First-principles data

## copper
LAK results
near-Fermi-level density of states (DOS, window half-width ≈ 0.2 eV): 0.290 states/eV per atom
mean carrier speed at the Fermi energy: 11.45 10⁵ m/s

## PtCo2Ni (space group P3m1), -0.8% uniaxial strain along [1-100]
GGA-PBEsol results
magnetic moment per atom: 1.10 μ_B/atom

## ZrS2 (space group P21/c)
r²SCAN results
remark: doubtful: it includes the strain energy of another functional's geometry
ΔE (vs. P42/nmc phase): -171.1 meV/atom

## PtCuAl<sub>4</sub> (space group No. 97)
RPBE results
ΔE<sub>f</sub>: -0.45 eV/atom

## Cu<sub>2</sub>InAlO<sub>4</sub> (space group No. 164), +1.6% biaxial strain in the (0001) plane
HSE03 results
calculated lowest direct bandgap: 3.064 eV

## CaMg<sub>2</sub>Bi<sub>2</sub> (space group No. 164), +0.5% biaxial strain in the (0001) plane
PBE+D3(BJ) results
minimum optical phonon frequency ω<sub>min</sub> at the Γ point (imaginary modes negative): 61.62 1/cm

## Ba<sub>2</sub>ZrVS<sub>6</sub> (space group No. 164), +1.5% biaxial strain in the (11-20) plane
GGA-PBE results
magnetic moment per atom: 0.06 μ_B/atom

## PbZrNAs (space group No. 156), at 2 GPa
GGA-PBE results
near-Fermi-level density of states (DOS, window half-width ≈ 0.2 eV): 0.403 states/eV per atom
mean carrier speed at the Fermi energy: 7.158 10⁵ m/s